Calculated properties

We ran r2SCAN on Ga3Zn4CuBa2 (space group No. 115) and found that its Ba 5d contribution to N(E_F) in states per eV per Ba atom is 0.61, its Cu 3d contribution to N(E_F) in states per eV per Cu atom is 0.074, its Zn 3d contribution to N(E_F) in states per eV per Zn atom is 0.012, its Ga 4s contribution to N(E_F) in states per eV per Ga atom is 0.033 and its Ga 4p contribution to N(E_F) in states per eV per Ga atom is 0.61. When YAu4Sn (space group P6/mmm) is calculated with r2SCAN, the Y 4d contribution to N(E_F) in states per eV per Y atom is 0.75, the Au 5d contribution to N(E_F) in states per eV per Au atom is 0.099, the Sn 5s contribution to N(E_F) in states per eV per Sn atom is 0.067 and the Sn 5p contribution to N(E_F) in states per eV per Sn atom is 0.54. When Sc3RuGaAl2Ge2 (space group Amm2) is calculated with r2SCAN, the Ge 4p contribution to N(E_F) in states per eV per Ge atom is 0.083. When lautite (CuAsS) is calculated with r2SCAN, the Cu 3d contribution to N(E_F) in states per eV per Cu atom is 0.010, the As 4s contribution to N(E_F) in states per eV per As atom is 0.002, the As 4p contribution to N(E_F) in states per eV per As atom is 0.018 and the S 3p contribution to N(E_F) in states per eV per S atom is 0.013. When Sr2Zn3Ga5 (space group Ibam) is calculated with r2SCAN, the Sr 4d contribution to N(E_F) in states per eV per Sr atom is 0.33, the Zn 3d contribution to N(E_F) in states per eV per Zn atom is 0.013, the Ga 4s contribution to N(E_F) in states per eV per Ga atom is 0.041 and the Ga 4p contribution to N(E_F) in states per eV per Ga atom is 0.35. We ran r2SCAN on Ca2Ir2ZnGa3 (space group Cm) and found that its Ca 3d contribution to N(E_F) in states per eV per Ca atom is 0.31, its Ir 5d contribution to N(E_F) in states per eV per Ir atom is 0.47, its Zn 3d contribution to N(E_F) in states per eV per Zn atom is 0.014, its Ga 4s contribution to N(E_F) in states per eV per Ga atom is 0.048 and its Ga 4p contribution to N(E_F) in states per eV per Ga atom is 0.52. We ran r2SCAN on Rh6Ca3As5 (space group No. 59) and found that its Ca 3d contribution to N(E_F) in states per eV per Ca atom is 0.29, its Rh 4d contribution to N(E_F) in states per eV per Rh atom is 0.70, its As 4s contribution to N(E_F) in states per eV per As atom is 0.029 and its As 4p contribution to N(E_F) in states per eV per As atom is 0.40. We ran r2SCAN on CuPd3Y2Si4 (space group No. 115) and found that its Y 4d contribution to N(E_F) in states per eV per Y atom is 0.51, its Pd 4d contribution to N(E_F) in states per eV per Pd atom is 0.16, its Cu 3d contribution to N(E_F) in states per eV per Cu atom is 0.12 and its Si 3p contribution to N(E_F) in states per eV per Si atom is 0.29. We ran r2SCAN on Ru10Nb5TiB4 (space group No. 83) and found that its Ti 3d contribution to N(E_F) in states per eV per Ti atom is 0.17, its Nb 4d contribution to N(E_F) in states per eV per Nb atom is 0.41, its Ru 4d contribution to N(E_F) in states per eV per Ru atom is 0.20 and its B 2p contribution to N(E_F) in states per eV per B atom is 0.063. When ZnNi8Si2 (space group No. 12) is calculated with r2SCAN, the Ni 3d contribution to N(E_F) in states per eV per Ni atom is 0.66, the Zn 3d contribution to N(E_F) in states per eV per Zn atom is 0.015 and the Si 3p contribution to N(E_F) in states per eV per Si atom is 0.22. We ran r²SCAN+rVV10 on InY6Ge2Te3 (space group No. 12) and found that its Y 4d contribution to N(E_F) in states per eV per Y atom is 0.36, its In 5s contribution to N(E_F) in states per eV per In atom is 0.004, its In 5p contribution to N(E_F) in states per eV per In atom is 0.90, its Ge 4s contribution to N(E_F) in states per eV per Ge atom is 0.003, its Ge 4p contribution to N(E_F) in states per eV per Ge atom is 0.21 and its Te 5s contribution to N(E_F) in states per eV per Te atom is 0.004. When Sc3TaCo4 (space group Pmmm) is calculated with r2SCAN, the Sc 3d contribution to N(E_F) in states per eV per Sc atom is 0.25, the Ta 5d contribution to N(E_F) in states per eV per Ta atom is 0.43 and the Co 3d contribution to N(E_F) in states per eV per Co atom is 0.13.